formula; case; theory; remark; result
amorphous SiO2 surface bearing 4.1 OH groups per nm²; "(tert-butylimido)tris(dimethylamido)tantalum adsorbed on a full inhibitor layer of (dimethylamino)trimethylsilane (bound by SiMe3(NMe2) + H* → SiC3H9* + C2H7N; 2.8 per nm²), less one molecule per cell,, 1.45 nm² supercell"; ωB97M-V//r2SCAN+rVV10; "not checked against measurements; one patch of a glass that a learned potential made; the slab has a lower form"; molecular adsorption energy, E(surface + molecule) − E(surface) − E(molecule) -0.87 eV
bare W(110); "reaction C4H10N* + H2 → BuNH2 + H* at a full inhibitor layer of butylamine (bound by BuNH2 → C4H10N* + ½ H2; 6.1 per nm²), 1.48 nm² cell"; RPBE//r2SCAN+rVV10; r2SCAN+rVV10 missed its lab check on layers' densities and losses; "reaction energy to the adsorbed products, relative to the separated reactants 0.36 eV; reaction energy to the fully separated products, referenced to the separated reactants -1.68 eV; by-product desorption energy -2.03 eV"
amorphous HfO2 with 6.7 OH per nm²; "reaction O-[C3H9Si]* + ZrCp(NMe2)3 → O-Zr(C5H5)(NMe2)2* + [C3H9Si]NMe2 (ZrCp(NMe2)3 = (cyclopentadienyl)tris(dimethylamido)zirconium) at a full inhibitor layer of (dimethylamino)trimethylsilane (bound by SiMe3(NMe2) + H* → SiC3H9* + C2H7N; 2.5 per nm²), 1.19 nm² cell"; HSE06-D3(BJ)//r2SCAN+rVV10; "not checked against measurements; one patch of a glass that a learned potential made"; reaction energy to the fully separated products, referenced to the separated reactants -0.01 eV
bare TiN(100); reaction SiMe2(C2H4CF3)(NMe2) → SiMe2(C2H4CF3)* + NMe2* (SiMe2(C2H4CF3)(NMe2) = (dimethylamino)dimethyl(3,3,3-trifluoropropyl)silane), 1.16 nm² cell; RPBE//r2SCAN+rVV10; not checked against measurements; reaction energy to the adsorbed products, relative to the separated reactants 1.95 eV